compound & case & theory & remark & lower limit of log_10[R$_{uptake}$(Mo(110))/R$_{uptake}$(SiO$_{2}$)] at 150 °C & lower limit of log_10[R$_{uptake}$(Mo(110))/R$_{uptake}$(SiO$_{2}$)] at 250 °C & lower limit of log_10[R$_{uptake}$(Mo(110))/R$_{uptake}$(SiO$_{2}$)] at 350 °C & orders of magnitude by which uptake on Mo(110) is faster than on SiO$_{2}$ at 150 °C, upper limit & orders of magnitude by which uptake on Mo(110) is faster than on SiO$_{2}$ at 250 °C, upper limit & orders of magnitude by which uptake on Mo(110) is faster than on SiO$_{2}$ at 350 °C, upper limit \\
\hline
Mo(110) (clean) vs. a-SiO$_{2}$ (4.1 OH nm⁻²) & initial uptake of (benzene)(1,3-cyclohexadiene)ruthenium with no inhibitor, precursor at 10 Pa & transition-state theory on optB88-vdW//r2SCAN+rVV10 (no better than guessing on published processes) & r2SCAN+rVV10 missed its lab check on sticking probabilities; first steps on ideal surfaces, not a film's selectivity; one patch of a glass that a learned potential made; the limits are for a further step that takes 1 s or no time; the slab has a lower form; this approach missed its lab check on selectivity; uptake on Mo(110) may be too high; uptake on SiO2 may be too low & 0.0 & 0.6 & 1.3 & 1.1 & 4.5 & 6.9 \\